Computed values

Task: estimate the HSE06 result for orthorhombic Ba3TaP3O [Pnma].
Answer: calculated band-gap energy 1.75 eV

Task: estimate the r2SCAN result for tetragonal Zr5Al2Sn [I4/mcm].
Answer: total DOS at the Fermi energy calculated with SOC 0.73 per eV per atom

Task: estimate the r2SCAN+U result for scheelite-type TbCrO4.
Answer: absolute value of the nuclear quadrupole coupling constant of oxygen 3.22 MHz and highest O NQR frequency 0.894 MHz

Task: estimate the r2SCAN+rVV10 result for triclinic ordered Sb2Se2.25S0.75 [P-1].
Answer: bulk-to-shear modulus ratio 1.89, longitudinal acoustic velocity 2.87 km s⁻¹, shear-wave speed cs 1.60 km s⁻¹, Debye-averaged speed of sound 1.78 km s⁻¹, Debye temperature 176 K and minimum lattice contribution to the thermal conductivity 0.37 W/mK

Task: estimate the r2SCAN+rVV10 result for orthorhombic La3SbP2 [Immm].
Answer: solar absorptance of an opaque sample 64 %, fraction of daylight transmitted by a 10-nm-thick film 45 %, width of the hyperbolic region 0.00 eV and average interband ε₂ between 800 and 2500 nm 9.8

Q: What does r2SCAN give for monoclinic Ta2V4C3As3 [C2/c]?
A: The V/N is 12.7 A^3/atom.

Q: What does r2SCAN+rVV10 give for Ta4Pd3Te16 [C2/m]?
A: The total DOS at the Fermi energy calculated with SOC is 0.39 per eV per atom.

Q: What does r2SCAN give for rhombohedral LaIr12B6 [R-3m]?
A: The nearest-neighbour bond length d(Ir–B) is 2.21 Å and the nearest-neighbour bond length d(La–Ir) is 3.31 Å.

Q: What does r2SCAN+rVV10 give for monoclinic NaBr·2H2O [P21/c]?
A: The density-of-states mass md* for holes is 19 mₑ, the effective valence band density of states (300 K) is 2.1e+21 cm⁻³ and the E(VB) − E(VB−1) is 0.00 eV.

Task: estimate the r2SCAN+U result for Ni2FeGeO6 [P1].
Answer: nearest-neighbour bond length d(Ge–O) 1.83 Å, nearest-neighbour bond length d(Ni–O) 1.91 Å and nearest-neighbour bond length d(Fe–O) 1.92 Å

Q: What does r2SCAN give for tetragonal YRh2Si2 [P4/nmm]?
A: The V/N is 16.4 A^3/atom.

Task: estimate the r2SCAN result for Ba2AgAl2 [C2/c].
Answer: formation energy from the elements -0.23 eV/atom

Task: estimate the r2SCAN+rVV10 result for Cs5AuI4 [I4/m].
Answer: energy above the convex hull 61 meV atom⁻¹, atomization energy per atom 2.80 eV/atom, crystal density 4.18 g/cm³ and formation energy with SOC -1.422 eV/atom

Task: estimate the r2SCAN+U+rVV10 result for monoclinic Co5(TeO3)4Br2 [C2/c].
Answer: V/N 15.5 A^3/atom

Q: What does r2SCAN give for cubic Mg6ScS8 [Fm-3m]?
A: The Re εr at 633 nm wavelength is 3.4 and the imaginary part of the dielectric function at 633 nm is 0.31.

Task: estimate the r2SCAN result for Sc2Rh6C [Fm-3m] (remark: metallic, and in good metals electrons carry most of the heat).
Answer: bulk-to-shear modulus ratio 2.13, longitudinal acoustic velocity 6.14 km s⁻¹, shear-wave speed cs 3.30 km s⁻¹, Debye-averaged speed of sound 3.69 km s⁻¹, Debye temperature 457 K and minimum lattice contribution to the thermal conductivity 1.2 W/mK

Task: estimate the r2SCAN+rVV10 result for rhombohedral C12H30IKN6O6 [R-3].
Answer: E(VB) − E(VB−1) 0.00 eV

Q: What does r2SCAN give for orthorhombic LaRhSn [Pnma]?
A: The abs. cross section per particle volume (small sphere in water, 400–700 nm) is 14 μm²/μm³ and the abs. cross section per particle volume (small sphere in water, 700–1350 nm) is 5.6 μm²/μm³.

Q: What does r2SCAN give for tetragonal Ti3Fe2Be [P4/mmm]?
A: The abs. cross section per particle volume (small sphere in water, 400–700 nm) is 7.7 μm²/μm³ and the abs. cross section per particle volume (small sphere in water, 700–1350 nm) is 2.7 μm²/μm³.

Q: What does r2SCAN give for trigonal CaMg2MnH8 [P-3m1]?
A: The V/N is 9.1 A^3/atom.

Task: estimate the r2SCAN result for monoclinic Sr(NO2)2·H2O [P21].
Answer: dE_g/dP 18.5 meV/GPa, calculated bandgap volume deformation potential αV -0.66 eV, calculated hydrostatic deformation potential of the lowest direct gap (dE/d ln V) -0.66 eV and bulk modulus 35.8 GPa

Q: What does HSE06 give for monoclinic SrNdAgS3 [C2/m] (remark: 4f levels left out)?
A: The calculated band-gap energy is 1.72 eV.

Q: What does r2SCAN give for monoclinic Sc2IrSi3 [Cm]?
A: The Im ε_inter at ħω = 3 eV is 16 and the Im ε_inter at ħω = 5 eV is 11.

Task: estimate the r2SCAN+U+rVV10 result for monoclinic AgMn5Cl12 [C2/m].
Answer: electron effective mass 13.00 mₑ